First-principles data

Ni2SiAs [P2_1/m, monoclinic] by r²SCAN -> ρ 6.96 g cm⁻³, ΔE vs. competing phases 84 meV/atom, E_coh 4.55 eV/atom, density of states at the Fermi level 0.42 per eV per atom
Li2IrO4 [P2/c, monoclinic] by r²SCAN -> ρ 6.03 g cm⁻³, E_coh 4.47 eV/atom